First-principles data

Fe2GaAs in P21 (-1% biaxial strain in the (001) plane) was studied in MACE-MPA-0 (machine-learned potential), where its average volume per atom equals 12.7 A^3/atom.
Within r2SCAN, ordered Hg0.5Cd0.5S0.5Te0.5 in No. 156 is found to have an average volume per atom of 30.5 A^3/atom.
O6Si2Ti in No. 5 was studied in SevenNet-l3i5 (machine-learned potential), where its average volume per atom equals 15.5 A^3/atom.
Within CHGNet 0.3.0+D3(BJ) (machine-learned potential), zinc blende Si0.5Ge0.5 (at 6 GPa) is found to have an average volume per atom of 20.2 A^3/atom.
AgNa2O2Tl in No. 107 was studied in MACE-MPA-0+D3(BJ) (machine-learned potential), where its average volume per atom equals 17.4 A^3/atom.
ordered Ga0.75Al0.25P0.875As0.125 in No. 156 (+1.5% biaxial strain in the (0001) plane) was studied in GFN1-xTB (tight binding), where its average volume per atom equals 22.8 A^3/atom.
TiSn2S2Se4 in P3m1 (+2% uniaxial strain along [11-20]) was studied in PBE+D3(BJ), where its average volume per atom equals 23.2 A^3/atom.
Within LDA, CdSSnTe in No. 38 is found to have an average volume per atom of 24.8 A^3/atom.
ordered Hf0.5Zr0.5O2 in No. 121 was studied in LDA, where its average volume per atom equals 10.7 A^3/atom.
Al2CuTi3 in No. 10 was studied in PET-OMat-S (machine-learned potential), where its average volume per atom equals 15.5 A^3/atom.
Within MACE-MPA-0 (machine-learned potential), ordered InP0.5As0.25Sb0.25 in No. 160 is found to have an average volume per atom of 29.6 A^3/atom.
Within LDA, BiFW in No. 187 (at 1 GPa) is found to have an average volume per atom of 17.7 A^3/atom.
Within r2SCAN, LuNbO4 in P2/c is found to have an average volume per atom of 11.8 A^3/atom.
Within LDA, RbZn2AsSe in I-4m2 is found to have an average volume per atom of 27.0 A^3/atom.
InNi2Sn in No. 225 was studied in rSCAN, where its average volume per atom equals 15.3 A^3/atom.
Within PBEsol, ordered BiSbSe1.5Te1.5 in No. 12 is found to have an average volume per atom of 30.0 A^3/atom.